Formula; Symmetry; Case; Functional; Result
SnTa₂; I4/mmm; -; hybrid DFT (HSE06); cell volume per atom 18.9 Å³/atom
ordered AlP₀.₆As₀.₄; Imm2; under an applied pressure of 1 GPa; GFN1-xTB (tight binding); cell volume per atom 21.1 Å³/atom
ordered Cs₂RbP₀.₅As₀.₅; P6̄m2; -; PET-OMAD-S (machine-learned potential); enthalpy of formation -0.25 eV per atom
BSi₂P; I4̄2d; under an applied pressure of 8 GPa; DFT (r2SCAN); "lowest zone-centre optic mode frequency (negative when imaginary) 211.7 cm^-1; orientation-averaged phonon thermal conductivity at 300 K 194.0 W/m·K; κ_lat ⊥ c at 300 K 193.3 W/m·K; c-axis lattice thermal conductivity at 300 K 195.4 W/m·K; orientation-averaged phonon thermal conductivity at 300 K for isotopically pure material 210.4 W/m·K"